Computed values

compound & space group & system & functional & remark & result \\
\hline
monoclinic HfO2 & P21/c & interstitial H next to interstitial H, net spin 0 μB at charge 0 and 1 μB at charge -1 & DD-r2SCAN & one charge is never the lowest (negative U); one vibration describes it poorly; from an extrapolated curve; such values missed their lab check & Huang Rhys factor (charge -1, from the geometry of charge 0) 15 \\
low quartz (SiO$_2$) & - & Zn$_{Si}$ defect, spin magnetic moments of 1 and 0 μB in charge states +1 and 0, respectively, metastable in charge state +1 & DFT-r2SCAN & it has rearranged away from the named sites; the same atoms are lower as another defect; the spin is unsure; one vibration describes it poorly; from an extrapolated curve; such values missed their lab check & Huang Rhys factor (charge +1, from the geometry of charge 0) 35 \\